Calculated properties

With PET-OMAD-S (machine-learned potential), we obtain for trigonal Cd₄Zn₂S₅Te (P3m1) (at 0.5 GPa) a lowest optical phonon at the zone centre (negative if imaginary) of 22.59 cm⁻¹.